Simulation summary

We ran PBEsol on r2SCAN+rVV10 geometries on a free-standing (111) slab of polar orthorhombic (Pca21) HfO2 with 5 cation layers (polar axis [001], HCl-covered surfaces (3 HCl/45 Å² each)) (remark: not checked against measurements) and found that its energy of the parent bulk crystal relative to the bulk monoclinic (P21/c) phase is 60.0 meV per cation.